## tetragonal Ga₃Ti₅ (I4/mcm)
DFT-PBE results
formation enthalpy: -0.4 eV/atom

## orthorhombic Na₃O₃N (Amm2)
DFT-PBE results
formation enthalpy: -1.0 eV/atom

## monoclinic U₂Ba₂Rb₂O₉ (C2)
DFT-r2SCAN results
formation enthalpy: -3.1 eV/atom

## cubic IrLiK₂O₆ (Fm-3m)
DFT-PBE results
formation enthalpy: -1.1 eV/atom

## cubic InPb₃Te₄ (Fm-3m)
r2SCAN+rVV10 results
formation enthalpy: -0.4 eV/atom

## Na2WF8 (I422), no spin
DFT-r2SCAN results
formation enthalpy: -2.9 eV/atom

## tetragonal Fe₂KSe₂ (I4/mmm)
DFT-PBEsol results
formation enthalpy: -0.5 eV/atom

## triclinic AlTl₃Te₃ (P-1)
DFT-r2SCAN results
formation enthalpy: -0.5 eV/atom